DFT results

[r²SCAN] W (space group Im-3m), ordered alloy with Zn on 1 of 16 W sites, neutral W15Zn cell of symmetry Pm-3m, in tension along [100], other stresses relaxed: separation of the neighboring tungsten atoms pulled apart most under tensile loading to 12.5% strain = 3.611 Å, separation of the neighboring tungsten atoms pulled apart most under tensile loading to 15% strain = 3.681 Å, separation of the neighboring tungsten atoms pulled apart most under tensile loading to 16.2% strain = 3.713 Å, separation of the neighboring tungsten atoms pulled apart most under tensile loading to 17.5% strain = 3.725 Å